HSE06@PBE predicts that a neutral Si vacancy in SnSiO4 (P21) (24-atom cell) has a calculated widest band gap in the vicinity of the Fermi level of 2.237 eV and a calculated energy gap between occupied and unoccupied states of 2.237 eV.
HSE06@PBE predicts that the neutral O vacancy (VO) (site 1 of 2) in monoclinic PbSb<sub>2</sub>O<sub>3</sub>S<sub>3</sub> (#8) (supercell of 27 atoms) has a calculated widest band gap in the vicinity of the Fermi level of 1.681 eV and a calculated energy gap between occupied and unoccupied states of 1.681 eV.
HSE06@PBE gives an Ag-for-Na substitution (AgNa) in monoclinic NaRbH<sub>2</sub>O<sub>2</sub> (#6) (on 1 of 6 sublattice sites) a calculated widest band gap in the vicinity of the Fermi level of 4.300 eV and a calculated energy gap between occupied and unoccupied states of 4.300 eV.
mBJ gives orthorhombic ordered Sn<sub>0.75</sub>Ge<sub>0.25</sub>O<sub>2</sub> (#25) a calculated widest band gap in the vicinity of the Fermi level of 2.131 eV and a calculated energy gap between occupied and unoccupied states of 2.131 eV.